{"formula": "LuThRh₈B₈", "sg": "P-4m2", "xc": "DFT-r2SCAN", "V/N [Å3/atom]": 11.8}
{"formula": "cubic Ag₃PO₄", "xc": "r²SCANh", "net magnetization [μB per atom]": 0.00}